First-principles data

With transition-state theory on ωB97M-V//r²SCAN+rVV10, we obtain for the etch step (*O)Si(CH3)3 + HF(g) + H2O(g) → (*O)SiF(CH3)2 + CH4(g) + H2O(g) (HF replacing CH3, with H2O as the proton's relay) on α-cristobalite SiO2(101) with 2.4 OSiMe3 and 2.4 OH per nm² (1.63 nm² cell) (remark: r2SCAN+rVV10 missed its lab check on barriers; a higher saddle may lie on the way) a log10 of the rate constant (s⁻¹) from the adsorbed state at 25 °C of -29.6, a log10 of the rate constant (s⁻¹) from the adsorbed state at 250 °C of -11.7 and a log10 of the rate constant (s⁻¹) from the adsorbed state at 600 °C of -2.2.